Computed values

DFT-r2SCAN gives ordered Rb1.5KLi0.5As (#166) (fixed Rb3K2LiSb2 cell) (remark: doubtful) a hole mass (harmonic mean over directions) of 4.146 m_e.
DFT-HSE06 predicts that Mg3Cd2ZnSe6 (#156) has a volume of 27 Å³/atom.